First-principles data

orthorhombic Si2CGe [#31], (100) face, 11.7 Å thick film
functional: LDA
density of states within about 0.2 eV of the Fermi energy: 0.106 states/eV per atom

CsGaS2-mC16 [#15], (001) face, 5.5 Å thick film
functional: HSE06@PBE
computed bandgap: 3.9 eV

monoclinic GeSi2N4 [#11], (010) face, 7.4 Å thick film
functional: PET-OMat-S+D3(BJ) (machine-learned potential)
surface formation energy: 2.8 J/m²

cubic CoCuAl [#216], (110) face, 3.9 Å thick film
functional: r²SCAN
magnetic moment: 0.4 μ_B/atom

1T-GeI2, two-dimensional (2D) nanosheet, 2L
functional: HSE06@PBE
conduction band minimum below the vacuum level: 3.4 eV

cubic NbO [#221], neutral H interstitial, 24-atom host supercell
functional: GGA-PBEsol
density of states within about 0.4 eV of the Fermi energy: 0.370 states/eV per atom

CoAl7 [P2/m], (110) surface, 7.2 Å film
functional: r²SCAN
work function φ: 4.1 eV

rhombohedral Co3RuSi4 [#146]
functional: GGA-PBEsol
highest spin moment of any atom: 0.254 Bohr magnetons

KNaTe [Pnma], (001) surface, 4.6 Å film
functional: HSE06@PBE
conduction band minimum below the vacuum level: 1.2 eV

monoclinic Sr2Pb2BiAs2Cl3 [#8]
functional: HSE
remark: doubtful: the step to a band edge, which was taken from another method's bands, may not hold here
computed bandgap: 0.4 eV

trigonal ordered MoS0.5Te1.5 [#156], neutral vacant Mo site (next to 6 Te), 24-atom simulation cell, with respect to the elemental phases
functional: LDA
remark: doubtful: it includes the strain energy of another functional's geometry
formation energy E_f: 2.9 eV

tetragonal CsRb4Ca2As3 [#139]
functional: GGA-PBE
atomic volume: 38 Å³/atom

tetragonal YTeF [#129], (100) face, 10.1 Å thick film
functional: GGA-PBE
surface formation energy: 0.5 J/m²

pyrite-type PdSe2, (010) face, 9.4 Å thick film
functional: GGA-PBE
mean nearest-neighbour distance: 2.474 angstrom
distance between the top and bottom atomic planes of the slab: 7.875 angstrom
closest atom–atom distance: 2.401 angstrom

Ta2VC3, (001) film, about 14 Å thick ({110} on the underlying cubic axes), with Mo for the outermost Ta
functional: optB88-vdW
work function φ: 4.6 eV

orthorhombic MgAl [#51]
functional: GGA-PBE
remark: doubtful: it includes the strain energy of another functional's geometry
alloy formation energy referenced to the P63/mmc phases of magnesium and aluminum: -2.901 meV/atom